Calculated properties

We ran r2SCAN with the gap of HSE06, with independent particles on CoFe$_{2}$S$_{3}$ (No. 59) and found that its optical constant k of the film at 193 nm is 0.80 and its n$_{film}$(193 nm) is 1.95.

We ran r²SCAN on Gd6BeI12 (R-3) and found that its volume is 40.0 Å³/atom.